Calculated properties

With HSE06 hybrid DFT, we obtain for RaNiCm2O5 (Immm) a maximum magnitude of the sphere-integrated Cm moment of 6.41 Bohr magnetons and a maximum absolute local magnetic moment on Ni (atomic-sphere integration) of 1.65 Bohr magnetons.
Calculations on Yb2Be2NiSi2O10 (P21/c) with HSE06 hybrid DFT yield a maximum absolute local magnetic moment on Ni (atomic-sphere integration) of 1.71 Bohr magnetons and a maximum absolute local magnetic moment on Yb (atomic-sphere integration) of 0.99 Bohr magnetons.